Simulation summary

A silicon-site vacancy complexed with phosphorus on the carbon site (V_{Si}–P_{C}) in 4H-silicon carbide (lowest-energy structure taken separately for each charge) was studied in HSE06 (remark: not checked against measurements), where its formation energy change ΔE_form at the VBM for defect charge -3 and a -1.5% hydrostatic change in cell volume equals 202 meV, its formation energy change ΔE_form at the VBM for defect charge -3 and a +1.5% hydrostatic change in cell volume equals -217 meV, its E_form(ε_biax = -2%) − E_form(ε_biax = 0), (001) plane, q = -3, EF = EV equals 395 meV, its E_form(ε_biax = +2%) − E_form(ε_biax = 0), (001) plane, q = -3, EF = EV equals -1085 meV, its strain-induced shift in formation energy for charge state q = -3 with EF at the valence band maximum, uniaxial stress along [100], ε = -1% equals -68 meV and its strain-induced shift in formation energy for charge state q = -3 with EF at the valence band maximum, uniaxial stress along [100], ε = +1% equals -264 meV.
antipolar orthorhombic (Pbca) ZrO2 with Ce on 12.5% of the cation sites, with the dopants filling adjacent cation planes in turn, normal to the polar phase's b axis (stress-free, Zr28Ce4O64 cell) was studied in r2SCAN+rVV10, where its mean Bader charge on Ce atoms equals 2.41 e, its mean Bader charge on Zr atoms equals 2.69 e and its mean Bader charge on O atoms equals -1.33 e.
gaseous MoCp2Cl2 (name: dichlorobis(cyclopentadienyl)molybdenum) was studied in binary-encounter-Bethe (BEB) theory on Hartree-Fock orbitals with an ωB97M-V threshold (remark: not checked against measurements; Hartree-Fock's electronic state may differ from DFT's), where its Maxwellian EII rate coefficient at kT_e = 2 eV equals 1.6e-15 m³/s, its Maxwellian EII rate coefficient at kT_e = 3 eV equals 9.9e-15 m³/s, its Maxwellian EII rate coefficient at kT_e = 5 eV equals 5.3e-14 m³/s and its Maxwellian EII rate coefficient at kT_e = 10 eV equals 2.5e-13 m³/s.
Within PBE0-D3(BJ)//ωB97X-D3(BJ), the reaction SiHFClBr(g) → SiFClBr(g) + H(g) (remark: not checked against measurements) is found to have a bond dissociation energy at 0 K of 3.73 eV.
Within B3LYP-D4/C-PCM, the second transition state in the aqueous cleavage of the Ga-O bond of [Ga(OH)3-OSi(OH)3]⁻ (a cluster model of a silicate of Ga) by HF (3 further explicit waters, etchant at 1 mol/L, a path on which the metal first binds the new group; at this point: 2 H transfers) is found to have a Ga–O(leaving group) distance of 2.029 Å and a modulus of the imaginary frequency ωi of 132 cm^-1.
vapor-phase Sb(SH) splitting into one antimony atom and SH was studied in ωB97M-V//ωB97X-D3(BJ) (remark: not checked against measurements), where its bond dissociation energy at 0 K equals 2.39 eV.
a free-standing (110) film of 4 cation layers cut from rutile (P42/mnm) GeO2 (2×1 cell, with 4 H2O taken up on each face per 36 Å² cell) was studied in r2SCAN+rVV10 (remark: not checked against measurements), where its average bond length d_avg in cation layer 1 from the surface (mean of both sides of the slab) equals 1.890 Å and its average bond length d_avg in cation layer 2 from the surface (mean of both sides of the slab) equals 1.887 Å.
Within HSE06, a near-interface Si vacancy in SiO₂/Si(110) (Δz = 4.7 Å into Si from interface 1, site with coordination 4 (all Si)) (remark: one site in one model) is found to have a total spin magnetic moment (q = +1) of 1 Bohr magnetons, a smallest Si-Si interatomic distance across the vacant site (charge state +1) of 2.95 Å and a Hirshfeld spin population of the most spin-polarized atom, Si, charge state +1 of 0.44 Bohr magnetons.
the rupture of the Ge–H bond in Ge(GeH₃)(OH)₂-H (a cluster representing germanium) on reaction with OH⁻ in aqueous medium (with 3 extra explicit water molecules and 1 M etchant, via an associative route) was studied in ωB97M-V/SMD//B3LYP-D4 (remark: this method missed its lab check), where its reactant-complex free energy at 25 °C, referenced to the free reactants equals 16.5 kJ/mol, its ΔG‡(TS1) vs. separated reactants (Ge–O formation, 25 °C) equals 36.9 kJ/mol, its Gibbs free energy of the first intermediate (adduct) relative to the separated reactants at 25 °C equals 20.3 kJ/mol, its ΔG_TS2 relative to the free reactants (Ge-H breaking, T = 25 °C) equals 95.0 kJ/mol, its Gibbs free energy of the second intermediate (bond cleaved, new group on the central atom) relative to the separated reactants at 25 °C equals 82.1 kJ/mol and its Gibbs free energy of TS3 (2 H transfers) relative to the separated reactants at 25 °C equals 93.1 kJ/mol.
the gas-phase reaction Al(CH3CH(CH3)O)(CH3)2 + cyclo[OSiH2OSiH2OSiH2] → Al(OSiH2OSiH2OSiH2OCH(CH3)2)(CH3)2 (second reactant: a molecular model of a siloxane ring of three Si; surface modeled: silica) was studied in r2SCAN-D4//ωB97X-D3(BJ) (remark: not checked against measurements), where its TS enthalpy at 298 K relative to separated reactants (singlet pathway, step 2 of 2) equals -86.9 kJ/mol.
Interstitial nitrogen complexed with titanium on the hafnium site (Nᵢ–Ti_{Hf}) in monoclinic hafnium oxide (No. 14) (lowest-energy structure taken separately for each charge) was studied in HSE06 (remark: not checked against measurements), where its formation energy change ΔE_form at the VBM for defect charge -1 and a -1.5% hydrostatic change in cell volume equals 71 meV, its formation energy change ΔE_form at the VBM for defect charge -1 and a +1.5% hydrostatic change in cell volume equals -38 meV, its E_form(ε_biax = -2%) − E_form(ε_biax = 0), (001) plane, q = -1, EF = EV equals -103 meV, its E_form(ε_biax = +2%) − E_form(ε_biax = 0), (001) plane, q = -1, EF = EV equals 142 meV, its strain-induced shift in formation energy for charge state q = -1 with EF at the valence band maximum, uniaxial stress along [100], ε = -1% equals 46 meV and its strain-induced shift in formation energy for charge state q = -1 with EF at the valence band maximum, uniaxial stress along [100], ε = +1% equals -38 meV.
Within r2SCAN, a Zn atom (bonded to 4 O; 2.68 Å from the defect) at an O vacancy (charge +2; the missing O was bonded to 3 In and 1 Zn; nearest metals In at 2.2 Å, In at 2.3 Å, In at 2.6 Å, Zn at 2.7 Å and Ga at 3.1 Å) in melt-quenched amorphous InGaZnO₄ (quench rate 3 K/ps) (remark: not checked against measurements; a learned potential made the glass; without the cell's charged background, about 0.2 eV higher per unit of positive charge; with the core hole its sign may differ) is found to have a ΔEB(Zn 1s, initial state) with respect to the pristine-film Zn average of 0.50 eV and a Zn 1s binding energy shift in the initial-state approximation, relative to the same atom without the defect of 0.48 eV.
Within LAK on r2SCAN geometries, a Ga atom (bonded to 4 O; 2.89 Å from the defect) at interstitial H (charge -1; as a hydroxyl; nearest metals Zn at 2.5 Å, Zn at 2.6 Å, Ga at 2.9 Å, In at 3.4 Å and Ga at 3.5 Å) in amorphous In-Ga-Zn oxide (In:Ga:Zn = 1:1:2) (remark: such values missed their lab check; a learned potential made the glass; metals trap two of the electrons, and in HSE06 such forms are almost never as stable as charge +1; the sign means little, as η is near 1) is found to have a ⁷¹Ga quadrupolar coupling constant C_Q of 16.5 MHz.
Within r2SCAN, interstitial O at the asymmetric 86° grain boundary (8 -9 1 5)/(4 -3 -1 -15) in hcp Ru (site ranked 42 of 143 from the most stable by a learned potential, 0.97 solute atoms per nm²) (remark: not checked against measurements) is found to have an energy change on moving the solute from its most stable site in bulk Ru to this site (negative if bound) of -1.70 eV.
halite-type GaN with boron replacing 2.08% of the host cations (relaxed lattice parameters and positions (zero stress), one Ga₄₇BN₄₈ SQS, no configurational averaging) was studied in r2SCAN+rVV10, where its ECN(Ga) equals 5.9, its mean bond length at Ga sites equals 2.100 Å, its ECN(B) equals 3.0, its mean bond length at B sites equals 1.489 Å, its ECN(N) equals 5.5 and its mean bond length at N sites equals 2.060 Å.
the polar Pca2₁ phase of Hf₀.₅Zr₀.₅O₂ with 6.25 cat.% Al and compensating vacancies on 1.56% of O sites ((111)-oriented film at +1% epitaxial strain, biaxial, one Hf₁₅Zr₁₅Al₂O₆₃ special quasirandom structure, uniform switching through the Pbcm phase, oxygen ions passing through the cation planes) was studied in PBEsol (remark: not checked against measurements), where its energy barrier to polarisation reversal, ΔEb equals 151.2 meV per formula unit, its ΔE between final and initial polarization states, E_final − E_initial, with dopants kept on their original sites equals 13.7 meV per formula unit and its Psp (half the switching charge along c) equals 73.1 μC/cm2.
a Mn adatom on Ta(110) was studied in PBEsol (remark: the same calculation in r2SCAN+rVV10 missed its lab check on barriers), where its activation energy for adatom hopping along the easiest direction equals 0.399 eV.
Within r2SCAN-D4//PBE0-D3(BJ), the gas-phase reaction Cu(hfac)(CO) → Cu(hfac) + CO (hfac: hexafluoroacetylacetonato) (remark: this method missed its lab check) is found to have a BDE_298 of 201.6 kJ/mol.
The reaction Si(nBu)(OH)3 → C4H11O3Si* + H* (by O-H scission, opening one of the surface's Si-O bonds; Si(nBu)(OH)3 = butyltrihydroxysilane) on non-crystalline SiO₂ with 4.1 surface OH groups per square nanometer (supercell area of 1.45 nm²) was studied in rev-vdW-DF2//r2SCAN+rVV10 (remark: not checked against measurements; one patch of a glass that a learned potential made; the slab has a lower form), where its annealed-surface reaction energy, separated reactants to adsorbed products equals -1.49 eV.
The reaction [C5H13O2Si]* + Hf(OtBu)4 → OtBu* + [C5H13O2Si]Hf(OtBu)3* (Hf(OtBu)4 = tetrakis(tert-butoxo)hafnium) at a full inhibitor layer of trimethoxy(propyl)silane (bound by Si(nPr)(OMe)3 → SiC5H13O2* + CH2O* + ½ H2; 2.0 per nm²) on W(110) (clean surface) (1.48 nm² slab cell, gas phase at 10 Pa) was studied in transition-state theory on rev-vdW-DF2//r2SCAN+rVV10 (remark: not checked against measurements; from a constrained structure, not a true saddle; with estimated vibrations), where its decadic logarithm of the rate coefficient in s⁻¹ for reaction out of the adsorbed state at 250 °C equals -41.5.
bond scission in Ta(NH₃)I₄* to give TaI₄* and NH₃* on the N-terminated ε-TaN(10-11) slab was studied in optB88-vdW//rev-vdW-DF2 (remark: the same calculation in rev-vdW-DF2 missed its lab check), where its barrier height from the adsorbed reactant to the transition state equals 0.52 eV.
Within rev-vdW-DF2, CH₃NH* → CH₃* + NH* on Si-terminated C54-TiSi₂(111) (remark: this method missed its lab check) is found to have a barrier height from the adsorbed reactant to the transition state of 1.83 eV.
Within ωB97M-V/SMD//B3LYP-D4, the aqueous cleavage of the Si-O bond of Si(OH)3-OSiH3 (a cluster model of SiO2) by acid hydrolysis with H3O⁺ (3 further explicit waters, etchant at 1 mol/L, associative path) (remark: this method missed its lab check; probably too high, as the hydronium must stay beside the bond) is found to have a ΔE_elec of the reactant complex vs. separated reactants of -39.8 kJ/mol, an electronic energy of TS1 (Si–O bond formation and H transfer) relative to the separated reactants of 14.5 kJ/mol, an electronic energy ΔE of the addition intermediate referenced to the free reactants of 12.9 kJ/mol, a ΔE(TS2, Si–O cleavage + H transfer) vs. separated reactants of 20.7 kJ/mol and an E_elec(PC) rel. to isolated reactants of -21.6 kJ/mol.
A surface Al atom (bonded to 6 Ni and 4 Al, and to Cl of the adsorbate; level with the adsorbate-free surface's top heavy atom; one of 4 alike) beside reacted Cl2 (split into 2 × Cl (on Al and Ni)) on pristine NiAl(110) (θ = 1.08 nm⁻²) was studied in RPBE ΔSCF on r2SCAN+rVV10 geometries (remark: its lab check passed, but had no case like this; its calibration, in a metal, may not carry over; other products may be lower), where its EB(Al 2p3/2) (EF = 0, calibrated to one experimental line) equals 72.65 eV.